First-principles data

the scandium aluminum silicide ScAlSi₂ (space group P3̄m1, trigonal) was studied in DFT-r2SCAN, where its crystal density equals 2.99 g/cm^3, its energy relative to the most stable decomposition products equals 108 meV per atom, its E_coh per atom equals 4.60 eV per atom and its electronic density of states at the Fermi level N(E_F) equals 0.25 per eV per atom.
In the lab, Ca2O4Si (P63mc) shows a density of 3.053 g/cm³ (α, single crystal, single-crystal diffraction). Ca₂O₄Si (space group P6₃mc, hexagonal) was studied in DFT-r2SCAN, where its crystal density equals 2.97 g/cm^3, its energy relative to the most stable decomposition products equals 239 meV per atom and its E_coh per atom equals 5.97 eV per atom.